DFT results

When wurtzite AlAs (-1.2% axial strain in the [0001] direction) is calculated with HSE06, the computed bandgap energy is 2.4 eV. Experiment gives unstrained AlAs (F-43m) a band gap of 2.17 eV (300 K, indirect).

We ran PBEsol on Zn<sub>4</sub>RhSc [F-43m] and found that its harmonic average of the effective mass of holes over crystal directions is 0.153 m₀, its G<sub>H</sub> is 85.19 GPa, its polycrystalline Young's modulus (Hill) is 211.4 GPa, its single-crystal elastic constant C11 is 253.4 GPa and its single-crystal elastic constant C12 is 77.37 GPa.

We ran LDA on Zn<sub>2</sub>CdS<sub>3</sub> [I-4m2] and found that its computed bandgap energy is 1.6 eV.

When Al<sub>4</sub>In<sub>3</sub>P<sub>7</sub> [R3m] (+3.6% axial strain in the [1-100] direction) is calculated with PET-OMAD-S (machine-learned potential), the strain energy is 8.847 meV per atom and the longitudinal stress in uniaxial tension (+) or compression (−) is 3.524 GPa.

When W<sub>3</sub>Nb [P4/mmm] is calculated with HSE06, the V/N is 16 Å³ per atom.

When Li2MgZrSe4 [P2/m] is calculated with PBEsol (remark: without LO-TO splitting), the top zone-centre optical mode is 309 cm⁻¹.

We ran r2SCAN on FeLa<sub>3</sub>Ge [P4mm] (cell parameters taken from La<sub>3</sub>FeSn) and found that its mean Ge-site bond distance (CN = 12) is 3.713 Å.

When Ga<sub>3</sub>Cu<sub>2</sub>La [P6/mmm] is calculated with MACE-MPA-0 (machine-learned potential), the single-crystal elastic constant C44 is 49.20 GPa, the isotropic Poisson ratio (VRH) is 0.273, the longitudinal sound velocity v<sub>l</sub> (polycrystalline) is 4.351 km/s, the isotropic aggregate V<sub>S</sub> is 2.432 km/s and the θ<sub>D</sub> from elastic constants is 309.0 K.